Simulation summary

[r²SCAN with independent particles and HSE06's gap, at 589 nm] Sn5O2(PO4)2 (C2): birefringence Δn at 589 nm for a photon energy below the direct gap = 0.146, refractive index n at 589 nm (below the direct band gap) = 2.17
[r²SCAN, from the optical spectrum] KBa3Bi4O12 (R-3m): intraband plasma frequency = 3.38 eV